Computed values

HfZrO₄ (#4), magnesium on the hafnium site, ordered phase of the alloy
functional: HSE
distance between Mg and its nearest neighbor O in the +2 charge state: 1.99 Å
Mg off-site displacement, q = +2: 0.38 Å
distance between Mg and its nearest neighbor O in the 0 charge state: 1.97 Å
Mg off-site displacement, q = 0: 0.30 Å
distance between Mg and its nearest neighbor O in the -2 charge state: 2.06 Å
Mg off-site displacement, q = -2: 0.11 Å

tetragonal BaTiO₃ (#99), magnesium on the barium site
functional: DD-RSH-CAM
remark: the perfect host is probably unstable at 0 K
distance between Mg and its nearest neighbor O in the +4 charge state: 1.99 Å
Mg off-site displacement, q = +4: 0.88 Å
distance between Mg and its nearest neighbor O in the +2 charge state: 2.02 Å
Mg off-site displacement, q = +2: 0.95 Å
distance between Mg and its nearest neighbor O in the 0 charge state: 2.01 Å
Mg off-site displacement, q = 0: 1.15 Å

WO3 (P21/c), interstitial Mg
functional: r²SCAN
distance between Mg and its nearest neighbor O in the +2 charge state: 2.12 Å

A-La₂O₃, interstitial magnesium
functional: DD-RSH-CAM
remark: this charge state isn't settled
distance between Mg and its nearest neighbor O in the +2 charge state: 2.21 Å
distance between Mg and its nearest neighbor O in the 0 charge state: 1.95 Å

zircon (ZrSiO₄), magnesium on the zirconium site
functional: r²SCAN
distance between Mg and its nearest neighbor O in the 0 charge state: 2.01 Å
Mg off-site displacement, q = 0: 0.31 Å
distance between Mg and its nearest neighbor O in the -1 charge state: 2.01 Å
Mg off-site displacement, q = -1: 0.15 Å

ferroelectric LiTaO3 (R3c), interstitial Mg
functional: r²SCAN
distance between Mg and its nearest neighbor O in the +1 charge state: 2.02 Å

cubic SrTiO₃ (#221), magnesium on the titanium site
functional: DD-RSH-CAM
distance between Mg and its nearest neighbor O in the 0 charge state: 1.93 Å
Mg off-site displacement, q = 0: 0.22 Å
distance between Mg and its nearest neighbor O in the -2 charge state: 2.04 Å
Mg off-site displacement, q = -2: 0.00 Å

monoclinic HfO₂, magnesium on the hafnium site
functional: DD-RSH-CAM
remark: this charge state isn't settled
distance between Mg and its nearest neighbor O in the +2 charge state: 1.97 Å
Mg off-site displacement, q = +2: 0.37 Å
distance between Mg and its nearest neighbor O in the +1 charge state: 2.00 Å
Mg off-site displacement, q = +1: 0.46 Å
distance between Mg and its nearest neighbor O in the 0 charge state: 2.03 Å
Mg off-site displacement, q = 0: 0.24 Å

rutile TiO₂, magnesium on the titanium site
functional: HSE
distance between Mg and its nearest neighbor O in the 0 charge state: 1.93 Å
Mg off-site displacement, q = 0: 0.23 Å
distance between Mg and its nearest neighbor O in the -2 charge state: 2.06 Å
Mg off-site displacement, q = -2: 0.00 Å

HfSiO4 (I41/amd), interstitial Mg
functional: r²SCAN
remark: this charge state isn't settled
distance between Mg and its nearest neighbor O in the -2 charge state: 1.97 Å

cubic In₂O₃, magnesium on the indium site, 24d site, 6-fold O coordination, mean distance 2.19 Å
functional: r²SCAN
remark: this charge state isn't settled
distance between Mg and its nearest neighbor O in the +1 charge state: 2.05 Å
Mg off-site displacement, q = +1: 0.22 Å
distance between Mg and its nearest neighbor O in the -1 charge state: 2.08 Å
Mg off-site displacement, q = -1: 0.01 Å

monoclinic ZrO₂ (#14), interstitial magnesium
functional: HSE
distance between Mg and its nearest neighbor O in the +2 charge state: 1.90 Å
distance between Mg and its nearest neighbor O in the +1 charge state: 1.92 Å
distance between Mg and its nearest neighbor O in the 0 charge state: 1.93 Å

C-type Dy₂O₃, interstitial magnesium
functional: HSE
remark: this charge state isn't settled
distance between Mg and its nearest neighbor O in the +2 charge state: 2.15 Å
distance between Mg and its nearest neighbor O in the -1 charge state: 2.07 Å

orthorhombic perovskite PbZrO₃ (#55), magnesium on the lead site, 4-fold oxygen-coordinated 4g site, mean bond distance 2.50 Å
functional: DD-RSH-CAM
distance between Mg and its nearest neighbor O in the +2 charge state: 1.97 Å
Mg off-site displacement, q = +2: 0.51 Å
distance between Mg and its nearest neighbor O in the 0 charge state: 1.96 Å
Mg off-site displacement, q = 0: 0.50 Å
distance between Mg and its nearest neighbor O in the -2 charge state: 1.97 Å
Mg off-site displacement, q = -2: 0.52 Å

bromellite (BeO), magnesium on the beryllium site
functional: HSE
remark: this charge state isn't settled
distance between Mg and its nearest neighbor O in the -2 charge state: 1.86 Å
Mg off-site displacement, q = -2: 0.17 Å

YAG (Y₃Al₅O₁₂) (#230), magnesium on the yttrium site
functional: DD-RSH-CAM
distance between Mg and its nearest neighbor O in the +3 charge state: 1.96 Å
Mg off-site displacement, q = +3: 0.67 Å
distance between Mg and its nearest neighbor O in the +2 charge state: 2.05 Å
Mg off-site displacement, q = +2: 0.53 Å
distance between Mg and its nearest neighbor O in the +1 charge state: 2.13 Å
Mg off-site displacement, q = +1: 0.44 Å

corundum (Al₂O₃), interstitial magnesium
functional: HSE
distance between Mg and its nearest neighbor O in the +2 charge state: 1.95 Å
distance between Mg and its nearest neighbor O in the +1 charge state: 2.01 Å
distance between Mg and its nearest neighbor O in the 0 charge state: 1.97 Å

trigonal YOF, interstitial magnesium
functional: HSE
remark: this charge state isn't settled
distance between Mg and its nearest neighbor O in the +2 charge state: 2.09 Å
distance between Mg and its nearest neighbor O in the 0 charge state: 2.08 Å

cubic Sc₂O₃, interstitial magnesium
functional: DD-RSH-CAM
remark: this charge state isn't settled
distance between Mg and its nearest neighbor O in the -1 charge state: 1.99 Å
distance between Mg and its nearest neighbor O in the -2 charge state: 2.00 Å
distance between Mg and its nearest neighbor O in the -3 charge state: 2.00 Å
distance between Mg and its nearest neighbor O in the -4 charge state: 1.99 Å

cubic Y₂O₃ (#206), interstitial magnesium
functional: r²SCAN
remark: this charge state isn't settled
distance between Mg and its nearest neighbor O in the +1 charge state: 1.90 Å
distance between Mg and its nearest neighbor O in the 0 charge state: 1.88 Å

tetragonal PbTiO3 (P4mm), Mg on Ti's site
functional: DD-RSH-CAM
distance between Mg and its nearest neighbor O in the 0 charge state: 2.01 Å
Mg off-site displacement, q = 0: 0.13 Å
distance between Mg and its nearest neighbor O in the -1 charge state: 2.02 Å
Mg off-site displacement, q = -1: 0.07 Å
distance between Mg and its nearest neighbor O in the -2 charge state: 1.96 Å
Mg off-site displacement, q = -2: 0.12 Å